| formula | case | method | remark | final-state energy relative to the isolated neutral dangling bond, gas-phase H₂ and a hole at the Si VBM [eV] |
|---|---|---|---|---|
| Si4O5N2 on Si(001) | Si dangling bond (backed by three Si, a centre of the Pb family) near the interface, 0.9 Å into the Si from interface 1, total charge +1, reaction: among the atoms of Si-H + H in a bond of the channel, a step that breaks Si-H and Si-H and forms Si-Si and H-H | DFT (r2SCAN) | one path at one site in one model; the end is hardly a minimum; the end differs between HSE06 and r2SCAN; a lower spin state wasn't relaxed; the same calculation in HSE06 missed its lab check | 0.76 |